[LAK on r2SCAN geometries] amorphous InGaZnO4 (cooled at 3 K/ps), O atom (bonded to 2 In, 1 Ga and 1 Zn; 3.31 Å from the defect) at interstitial H (charge -1; as H on metal; nearest metals Zn at 1.6 Å, In at 1.8 Å, In at 3.4 Å, In at 3.4 Å and Zn at 3.4 Å) (remark: such values missed their lab check; a learned potential made the glass; usually not the lowest form at this charge; includes a lasting rearrangement of the glass): nuclear quadrupole coupling constant C_Q of ¹⁷O = -0.98 MHz